Calculated properties

compound, symmetry, system, theory, remark, result
amorphous Ga-Zn mixed oxide with a molar Ga-to-Zn ratio of 1:1, -, "O atom (neighbours Ga at 1.88 Å (which has 4 O), Zn at 1.91 Å (4 O), Zn at 1.94 Å (4 O), Zn at 2.35 Å (4 O); 2.41 Å from the defect) at interstitial H (charge -1; as H on metal; nearest metals Zn at 1.7 Å, Ga at 1.8 Å, Zn at 2.6 Å, Ga at 2.7 Å and Zn at 2.7 Å)", r2SCAN meta-GGA, such values missed their lab check; a learned potential made the glass; usually not the lowest form at this charge, quadrupole coupling C_Q of ¹⁷O 3.46 MHz; field-gradient asymmetry η 0.40
atomic N adsorbed on bare amorphous HfO2, -, coverage 0.84 per nm², rev-vdW-DF2//r2SCAN+rVV10, "not checked against measurements; one small patch, and a learned potential made the glass; a bond of the surface opens", adsorption energy (negative if bound) -2.30 eV; adsorption energy (against half a free N2 molecule) 2.86 eV
RuAl(110) bearing 9.0 F per nm² on the terrace, -, "etch step *RuF4 + *F → RuF5(g) (the Ru is an adatom, and takes F from the terrace), 1.00 nm² cell", r2SCAN+rVV10, not checked against measurements; includes a rearrangement of the surface; its electronic state is in doubt; other bonds change too; r2SCAN+rVV10's magnetism here may be an artefact; the initial surface has a lower form, "reaction energy (to the adsorbed products, before desorption) -1.00 eV"
SiCl4 on the Si-terminated (111) facet of TiSi2 (C54 structure) after preadsorption of 3.7 N(CH3)2 per nm², -, 1.36 nm² cell, optB88-vdW//rev-vdW-DF2, the same calculation in rev-vdW-DF2 missed its lab check on clean surfaces, adsorption energy (negative if bound) -0.50 eV; change in adsorption energy from the clean surface (positive if weaker) -0.01 eV
alpha-Al2O3, -, "Nb_Al, charge 0, spin 1, about C3 symmetry, nucleus: Al with 6 O at 1.84 to 2.01 Å, 2.78 Å from the atom with the most spin", r2SCAN on HSE06 geometries, -, quadrupole coupling eQVzz/h of ²⁷Al 3.32 MHz; net spin on the atom (in its Voronoi cell) 0.001 electrons
MoC, P-6m2, "V migration by the vacancy mechanism, on Mo's site, paired with a vacancy of Mo, rich limits set by the pure elements or spontaneous vacancies, ignoring other compounds", PBEsol on r2SCAN geometries, the same calculation in r2SCAN missed its lab check; diffusion in real samples may be far faster, activation energy of diffusion with equilibrium vacancies (Mo-rich) 9.21 eV; activation energy of diffusion with equilibrium vacancies (C-rich) 8.76 eV
cubic InAl3As4, P-43m, "La_Al, an ordered alloy", r2SCAN with HSE06 band edges, -, highest stable charge 1 e; lowest stable charge 0.00 e
the gas-phase protolysis Hf(N(CH3)2)3Cp + HI → Hf(N(CH3)2)3I + CpH, -, -, ωB97X-D3(BJ), -, reaction entropy at 298 K and 1 bar 30.0 J/(mol K); zero-point contribution to the reaction enthalpy 10.7 kJ/mol
GaAs (F-43m) with B on 3.12% of the Ga sites (6.9×10²⁰ cm⁻³), -, "periodic array of neutral dopants, at the undoped r2SCAN lattice, no spin-orbit coupling", HSE06 on r2SCAN geometries, not checked against measurements, number of free carriers per dopant in the host's bands 0.00; calculated band gap of the undoped host 1.304 eV; calculated gap between the doped cell's filled and empty bands (at the sampled k-points) 1.196 eV
"amorphous multicomponent oxide with In, Ga and Zn cations in a mole ratio of 2:3:1", -, "Ga atom (bonded to 5 O and 1 H; to 6 O without the defect; 2.16 Å from the defect) at an O vacancy holding one H (charge +1; as H on metal; the missing O was bonded to 2 In and 2 Ga; nearest metals Ga at 1.9 Å, Ga at 2.2 Å, In at 2.4 Å, In at 2.4 Å and Zn at 3.5 Å)", r2SCAN meta-GGA, such values missed their lab check; a learned potential made the glass, quadrupole coupling C_Q of ⁷¹Ga 16.6 MHz; field-gradient asymmetry η 0.70
a single Rh adatom on Re(0001), -, -, RPBE, the same calculation in r2SCAN+rVV10 missed its lab check on metal adatoms, adsorption energy from the free atom (negative if bound) -4.842 eV
Si2CN4, Aea2, "Ir on Si's site, with chemical potentials relative to the elements of 0 eV for Ir and -2.98 eV for Si", r2SCAN with HSE06 band edges, the host itself is unstable; the chemical potentials are unsure; an unsure finite-size correction; not checked against measurements, formation energy with Fermi level at valence band top (charge -3) 16.10 eV; formation energy with Fermi level at valence band top (charge -4) 21.60 eV; formation energy with Fermi level at valence band top (charge -5) 28.10 eV
interstitial In near the interface of amorphous Al2O3 on amorphous InGaZn4O7, -, "1.6 Å into the amorphous InGaZn4O7 from interface 2, bonded to 5 O at charge +3, bonded to 4 O + 1 Zn at charge +1, Fermi level at the VBM of amorphous InGaZn4O7, against tetragonal In", r2SCAN meta-GGA, one site in one model; includes a wider rearrangement of the stack; the defect moves or rebonds away from this site; not converged with the cell's size; not checked against measurements, formation energy (charge +2) -2.09 eV; formation energy (charge +1) -0.73 eV
"threefold-coordinated Si atom bonded to two N and one O, close to the Si2N2O/Si(001) interface", -, "3.4 Å into the amorphous Si2N2O from interface 2, total charge 0, reaction: Si• + HF → Si-F + H", HISS, "one path at one site in one model; the released atom ends up bonded, not free; an end point may not be fully relaxed; more than one step, with one saddle converged; the path dips below its start; the reactants have a lower arrangement; not checked against measurements", forward barrier 1.34 eV
gas-phase abstraction TiCpCl3 + GeH3 → TiCpCl2 + GeH3Cl, -, -, ωB97X-D3(BJ), -, reaction entropy at 298 K and 1 bar 4.7 J/(mol K); zero-point contribution to the reaction enthalpy 5.5 kJ/mol
baddeleyite (ZrO2), -, "O_i, net spin 0 μB at charge 0 and 1 μB at charge -1", DD-r2SCAN, a lower electronic state was found; one charge is never the lowest (negative U); the host also self-traps holes; such values missed their lab check, vertical emission energy if radiative (hole capture at charge -1) 0.17 eV